Simulation summary

When a neutral Ge-on-Ir antisite (4-fold site) in Y4Ir7Ge6 (space group Im-3m) (34-atom cell, from the pure elements) is calculated with PET-OMat-S (machine-learned potential), the defect formation enthalpy ΔH_f is 1.07 eV. We ran vdW-DF3-opt1 on SrPd2GaSn (space group P4/nmm) (remark: doubtful: it includes the strain energy of another functional's geometry) and found that its E_f is -0.73 eV atom⁻¹. We ran r2SCAN on the (111) surface of BaBi3 (space group Pm-3m) (8.8 Å film) and found that its mean distance to the closest neighbouring atom is 3.407 Å, its slab thickness d between the centres of the outermost atoms is 5.832 Å and its minimum interatomic distance is 3.280 Å. We ran HSE12 on an isolated sheet of monoclinic WMo4S4Se6 (space group Cm, #8) (2 layers) (remark: doubtful) and found that its electron affinity χ is 4.22 eV. We ran PET-OMat-S (machine-learned potential) on the (110) surface of Sc4PdGa3 (space group P4/mmm) (11.7 Å film) and found that its E_surf is 1.13 J m⁻². We ran HSE06 on the (010) surface of Pd4CuSn (space group C2/m) (4.3 Å film) (remark: doubtful) and found that its density of electronic states g(E) within roughly 0.2 eV on either side of the Fermi level is 0.384 states/eV per atom. We ran AM05 on a neutral missing gallium atom in orthorhombic Ti3GaC (space group Cmmm, #65) (30-atom cell, from the pure elements) (remark: doubtful: it includes the strain energy of another functional's geometry) and found that its defect formation enthalpy ΔH_f is 3.90 eV. When a neutral missing platinum atom in A15 Ta3Pt (32-atom cell) is calculated with HSE06, the density of electronic states g(E) within roughly 0.4 eV on either side of the Fermi level is 0.714 states/eV per atom. We ran r2SCAN on LuAgSn (space group P-62m) and found that its density of electronic states g(E) within roughly 0.4 eV on either side of the Fermi level is 0.158 states/eV per atom. We ran HSE06 on a tetragonal Hf4FePt(101) slab (space group P4/mcc, #124) (8.3 Å film) (remark: doubtful: it includes the strain energy of another functional's geometry) and found that its E_surf is 1.95 J m⁻². We ran r²SCAN-L on a monoclinic In3Se4(110) slab (space group C2/m, #12) (11.4 Å film) and found that its density of electronic states g(E) within roughly 0.2 eV on either side of the Fermi level is 0.248 states/eV per atom. We ran HSEsol on tetragonal Rh4PtGa5 (space group P4/mmm, #123) and found that its density of electronic states g(E) within roughly 0.2 eV on either side of the Fermi level is 0.247 states/eV per atom. When a tetragonal BeZnTe2(110) slab (space group I-42d, #122) (6.2 Å film) is calculated with HSE06, the ionization energy is 5.88 eV. We ran LDA on triclinic K2AsHF6 (space group P1, #1) and found that its theoretical widest band gap in the vicinity of the Fermi level is 4.926 eV and its theoretical energy separation between the highest filled and lowest empty states is 4.926 eV. We ran optB88-vdW on selenium-site antimony (site 3 of 7) in trigonal Zr2Pt2SSe7 (space group P3m1, #156) (1 in 21) (remark: doubtful: it includes the strain energy of another functional's geometry) and found that its ΔE_sub is 2.38 eV. When a hexagonal RhNiP(10-10) slab (space group P-62m, #189) (10.2 Å film) is calculated with optB88-vdW, the density of electronic states g(E) within roughly 0.2 eV on either side of the Fermi level is 0.684 states/eV per atom. When a neutral missing gallium atom (5-fold site) in tetragonal Sr2AgGa3Ge4 (space group P-4m2, #115) (30-atom cell, from the pure elements) is calculated with PBEsol (remark: doubtful), the defect formation enthalpy ΔH_f is 0.51 eV. We ran r²SCAN+SOC on a neutral Sb vacancy (site 1 of 3) in Sr2AgCu3Sb4 (space group P-4m2) (30-atom cell) and found that its density of electronic states g(E) within roughly 0.4 eV on either side of the Fermi level is 0.292 states/eV per atom. We ran vdW-DF-cx on monoclinic Li3Ag8 (space group C2/m, #12) and found that its theoretical bandgap is 0.00 eV. When a neutral missing arsenic atom (site 3 of 4) in trigonal GaAl5As4Sb2 (space group P3m1, #156) (48-atom cell, from the pure elements) is calculated with r2SCAN, the defect formation enthalpy ΔH_f is 4.42 eV. We ran LDA on a monoclinic YBiO4(001) slab (space group P2/c, #13) (8.2 Å film) and found that its electron affinity χ is 6.41 eV. We ran r²SCAN+D3(BJ) on a neutral missing hafnium atom (site 1 of 4) in trigonal Hf4TiS4Se6 (space group P3m1, #156) (45-atom cell, from the pure elements) and found that its defect formation enthalpy ΔH_f is 8.14 eV. We ran HSE06 on a tetragonal TiTa2Ru5Al2(110) slab (space group P4/mmm, #123) (8.7 Å film) (remark: doubtful: it includes the strain energy of another functional's geometry) and found that its E_surf is 2.75 J m⁻². We ran r²SCAN+D3(BJ)-ATM on a trigonal Mg2CdZnSe4(11-20) slab (space group P3m1, #156) (10.4 Å film) and found that its ionization energy is 6.08 eV. We ran PBEsol on Ruddlesden-Popper Ba2SnO4 (space group I4/mmm) and found that its electron band mass is 0.38 m0. When Sc2InS (space group R-3m) is calculated with HSE06, the theoretical bandgap is 0.00 eV. We ran PBEsol on a (010) thin film of CaIr2B2 (about 9 Å thick, with Gd for the outermost Ca) and found that its mean distance to the closest neighbouring atom is 2.184 Å, its separation of the outermost nuclei along the surface normal is 7.803 Å and its substituent–host NN distance in the slab is 2.889 Å. When a rhombohedral Ca2NH(11-20) slab (space group R-3m, #166) (10.6 Å film) is calculated with HISS, the theoretical E_g^dir is 2.216 eV. When neutral palladium on the indium site in trigonal Mg3Pd4In2 (space group P-3m1, #164) (36-atom cell, from the pure elements) is calculated with HSE06 (remark: doubtful: it includes the strain energy of another functional's geometry), the defect formation enthalpy ΔH_f is 0.39 eV. We ran PET-MAD-S 1.6 (machine-learned potential) on Cs3BAs2 (space group C2/c) and found that its volume per atom is 39.5 Å^3/atom. We ran PBEsol+DMFT on monoclinic Fe2Pt2Ni3 (space group C2/m, #12) and found that its maximum PM-phase persistent d-shell moment is 2.468 μ_B and its max. d-shell μ_inst is 2.735 μ_B. We ran HISS on a triclinic CaCO3(001) slab (space group P-1, #2) (18.7 Å film) and found that its ionization energy is 7.88 eV.